First-principles data

At the PBEsol level, lanthanum aluminum oxide (LaAlO3) (Imma) shows a cell parameter a of 5.339 Å, a b-axis length of 7.539 Å and a lattice constant c of 5.362 Å.

At the PBEsol level, InGaP2 (P3m1) shows a cell parameter a of 3.986 Å, a lattice constant c of 6.593 Å, a ρ of 4.512 g/cm^3, a mean nearest-neighbor separation of 2.405 Å and a smallest interatomic separation of 2.356 Å.

According to PBEsol, wurtzite magnesium sulphide has a cell parameter a of 4.025 Å, a lattice constant c of 6.417 Å, a ρ of 2.079 g/cm^3, a mean nearest-neighbor separation of 2.444 Å and a mean interatomic distance between magnesium and its 4 nearest neighbouring atoms of 2.446 Å. Measurements on MgS (cubic, Fm-3m) find a density of 2.68 g/cm³ (298 K).

At the PBE level, Ge7Si (R3m) shows a cell parameter a of 4.053 Å and a lattice constant c of 39.62 Å.

According to r2SCAN, Zr2AlC MAX phase (P63/mmc) has a cell parameter a of 3.318 Å and a lattice constant c of 14.60 Å. Measurements on it find a = 3.32, c = 14.56 Å.

At the LDA level, a nitrogen-on-oxygen substitution in MnTiSr2O6 (Fm-3m) (substituted fraction x = 1/24) (remark: not the ground state) shows a cell parameter a of 7.598 Å, a mean dopant–neighbour distance over the 2 closest atoms of 1.866 Å and a relative change in volume per atom of 0.252 %.

At the PBE level, HfMgN2 (I-42d) shows a cell parameter a of 4.850 Å and a lattice constant c of 9.690 Å.

According to PBEsol, a lead-on-barium substitution in cubic barium tin oxide (Pm-3m) (substituted fraction x = 1/7) has a cell parameter a of 4.130 Å, a mean dopant–neighbour distance over the 12 closest atoms of 2.936 Å and a relative change in volume per atom of -0.359 %.

At the r2SCAN level, a niobium-on-titanium substitution (site 3 of 3) in Ti3HfC2N2 (Pm) (substituted fraction x = 1/12) shows a cell parameter a of 5.354 Å, a b-axis length of 3.095 Å, a lattice constant c of 5.371 Å, a mean dopant–neighbour distance over the 6 closest atoms of 2.181 Å and a relative change in volume per atom of 0.817 %.

At the PBEsol level, a nanosheet of stannous sulfate (SnSO4) shows a cell parameter a of 5.398 Å, a b-axis length of 7.633 Å, a mean nearest-neighbor separation of 1.600 Å, a height difference Δz between the highest and lowest atoms of 4.834 Å and a mean interatomic distance between sulfur and its 4 nearest neighbouring atoms of 1.494 Å.

At the PBEsol level, a phosphorus-on-nitrogen substitution in MoTaCN (P-6m2) (substituted fraction x = 1/8) shows a cell parameter a of 3.644 Å, a lattice constant c of 4.344 Å, a mean dopant–neighbour distance over the 5 closest atoms of 2.344 Å and a relative change in volume per atom of 3.124 %.

At the PBE level, an antimony-on-silicon substitution in C54 titanium disilicide (Fddd) (25% Sb-doped, under +2.4% (001) epitaxial strain) shows a cell parameter a of 4.919 Å, a b-axis length of 8.463 Å, a lattice constant c of 8.973 Å, a mean dopant–neighbour distance over the 10 closest atoms of 2.765 Å and a relative change in volume per atom of 5.411 %.

According to PBE+D3(BJ), TaPtAs2Br2 (Pm) has a cell parameter a of 5.912 Å, a b-axis length of 3.265 Å, a lattice constant c of 7.462 Å, a ρ of 8.502 g/cm^3, a mean nearest-neighbor separation of 2.581 Å and a lattice parameter β (conventional cell) of 111.6 deg.

According to PBEsol, a boron-on-carbon substitution (next to 3 Ge and 1 Si) in GeSi3C (P1) (substituted fraction x = 1/6) has a cell parameter a of 3.494 Å, a b-axis length of 5.175 Å, a lattice constant c of 9.509 Å, a mean dopant–neighbour distance over the 4 closest atoms of 2.055 Å and a relative change in volume per atom of 0.590 %.

According to PBEsol, MoW (Cmme) has a cell parameter a of 3.141 Å, a b-axis length of 4.448 Å, a lattice constant c of 8.900 Å, a ρ of 14.95 g/cm^3, a mean nearest-neighbor separation of 2.717 Å and a smallest interatomic separation of 2.712 Å.

At the r2SCAN level, Rb substituting for K (10-fold site) in K4HgP2 (R-3m) (1 in 16) shows a cell parameter a of 5.666 Å, a lattice constant c of 27.25 Å, a mean dopant–neighbour distance over the 10 closest atoms of 3.696 Å and a relative change in volume per atom of 0.846 %.

According to PBE, skutterudite iron triantimonide has a cell parameter a of 9.183 Å. When it is measured, a = 9.212 Å (skutterudite).

According to r2SCAN, CdZn2Hg3S3Se3 (P31m) has a cell parameter a of 7.187 Å and a lattice constant c of 6.782 Å.

According to PBEsol, delta-molybdenum mononitride (P6_3mc) has a cell parameter a of 5.674 Å and a lattice constant c of 5.623 Å. In experiments on it, a = 5.725, c = 5.608 Å (hexagonal, superstructure cell with doubled axes).

At the PBEsol level, Ag substituting for Au (site 1 of 3) in Au5CuSn6 (C2/m) (1 in 15) shows a cell parameter a of 13.15 Å, a b-axis length of 4.315 Å, a lattice constant c of 9.201 Å, a mean dopant–neighbour distance over the 8 closest atoms of 2.820 Å and a relative change in volume per atom of 0.008 %.

According to LDA, Nb2AsP (Imm2) has a cell parameter a of 3.335 Å, a b-axis length of 3.377 Å, a lattice constant c of 11.38 Å, a ρ of 7.560 g/cm^3, a mean nearest-neighbor separation of 2.526 Å and a smallest interatomic separation of 2.501 Å.

At the PBE level, a germanium-on-silicon substitution in B20 cobalt monosilicide (substituted fraction x = 1/16) shows a cell parameter a of 4.443 Å, a mean dopant–neighbour distance over the 13 closest atoms of 2.578 Å and a relative change in volume per atom of 0.885 %.

At the PBEsol level, Ca substituting for Sc (3-fold site) in Sc2OSSe (P63mc) (8.33% Ca) shows a cell parameter a of 3.549 Å, a lattice constant c of 16.44 Å, a mean dopant–neighbour distance over the 3 closest atoms of 2.281 Å and a relative change in volume per atom of 3.266 %.

According to PBE, Al2PAs (P-4m2) has a cell parameter a of 3.971 Å, a lattice constant c of 5.618 Å, a ρ of 2.996 g/cm^3, a mean nearest-neighbor separation of 2.418 Å and a mean interatomic distance between aluminum and its 4 nearest neighbouring atoms of 2.433 Å.